DFT results

When orthorhombic VMnB$_2$ (space group Pmc2$_1$, #26) is calculated with r2SCAN meta-GGA, the mass per unit volume is 6.01 g cm⁻³, the energy relative to the most stable decomposition products is 50 meV atom⁻¹, the cohesion energy is 5.71 eV atom⁻¹ and the DOS at the Fermi level is 0.31 per eV per atom.
We ran r2SCAN+U on Ba2Ni3Te2O12 (space group R3) and found that its net magnetic moment μ is 0.0 Bohr magnetons per atom.
We ran r2SCAN+U on Sr2TiMoO6 (space group I4/m) and found that its mass per unit volume is 5.55 g cm⁻³ and its energy relative to the most stable decomposition products is 7 meV atom⁻¹.
We ran DFT (PBE) on cubic Ti$_3$Sn (space group Pm$\bar{3}$m, #221) and found that its volume per atom is 18 A^3/atom.